[HSE06+D3(BJ)] BiSbTe3 (space group No. 12) (remark: doubtful: it includes the strain energy of another functional's geometry): excess enthalpy over a mechanical mixture of P-3m1 Sb2Te3 and P-3m1 Bi2Te3 = 1.433 meV atom⁻¹